Simulation summary

Calculations on the (11$\bar{2}$0) facet of ordered Mg$_{0.25}$Hg$_{0.5}$Zn$_{0.25}$S (R3m) (film 8.0 angstroms in thickness) with HSE06 yield an ionization potential (IP) of 6.55 eV. With r2SCAN+D3(BJ), we obtain for a 2D slab of Ca$_2$SCl$_2$ (R$\bar{3}$m) (number of layers: 2) an ionization potential (IP) of 7.39 eV. With HSE06, we obtain for the (11-20) surface of MgBe2Zn2S5 (R3m) (7.3 Å film) an ionization potential (IP) of 6.91 eV. With HSE06, we obtain for the (110) facet of CsRbTe$_3$ (Cmc2$_1$) (film 20.5 angstroms in thickness) an ionization potential (IP) of 4.38 eV.